PBEsol on HSE06 geometries run on monoclinic InGaZnO4 (P2/m), Mg–W complex (MgZn–WIn), Ga and Zn ordered in rows, charge +2, spin 1/2, on the In site with 6 O at a mean 2.19 Å, about C1 symmetry, nucleus: In with 6 O at 2.13 to 2.31 Å, 3.33 Å from the atom with the most spin (remark: sensitive to the k-mesh; the isotropic part lacks core polarization) finished: isotropic ¹¹⁵In hyperfine coupling a = 157 MHz, axial ¹¹⁵In hyperfine coupling b (A∥ = a + 2b) = 1.17 MHz
DD-PBE0 on HSE06 geometries run on cubic In2O3, As-on-O substitution (AsO), charge +2, spin 1/2, about C1 symmetry, nucleus: In with 4 O at 2.06 to 2.17 Å and 1 As at 2.43 Å, 2.43 Å from the atom with the most spin (remark: this charge is never the stable one; the isotropic part lacks core polarization) finished: isotropic ¹¹⁵In hyperfine coupling a = -105 MHz, axial ¹¹⁵In hyperfine coupling b (A∥ = a + 2b) = 3.85 MHz